Q: What does DFT-HSE06 give for Zn on Hf's site in HfSiO4 (I41/amd) (charge -1, spin 1/2, about Cs symmetry, nucleus: O with 1 Si at 1.61 Å and 2 Hf at 2.12 to 2.25 Å, 2.67 Å from the atom with the most spin, mean of 2 alike) (remark: this charge is never the stable one)?
A: The ¹⁷O A-tensor eigenvalue of smallest magnitude is 3.48 MHz, the ¹⁷O principal hyperfine coupling constant (middle by magnitude) is 3.73 MHz, the principal component of A(¹⁷O) with the largest absolute value is -8.81 MHz and the core contribution to the ¹⁷O Fermi contact term is 3.25 MHz.